Simulation summary

compound & symmetry & functional & result \\
\hline
ZrTe3 & P21/m & HSE06+D3(BJ) & density of states within about 0.4 eV of the Fermi level 0.188 states/eV per atom \\
VCo & Cmmm & HSE06 hybrid DFT & density of states within about 0.4 eV of the Fermi level 0.854 states/eV per atom; highest zone-centre vibration of the computed cell 310.6 cm⁻¹ \\
Co$_{2}$Al$_{2}$GaSi & Imma & DFT-LDA & density of states within about 0.4 eV of the Fermi level 0.510 states/eV per atom; largest spin moment on one atom 0.000 μB \\
Mn$_{3}$W$_{3}$Si$_{2}$ & R32 & PBEsol+SOC & density of states within about 0.4 eV of the Fermi level 0.847 states/eV per atom; energy of mixing from Mn3Si and W3Si in the Pm-3n structure 6.662 meV/atom \\